DFT results

r2SCAN with HSE06 band edges predicts that F on the S site (F(S)) in CuLaTeS [P21/c] (in the growth that favours it most) has a formation energy at the VBM for charge state +1 of 0.93 eV and a formation energy at the VBM for charge state 0 of 1.98 eV.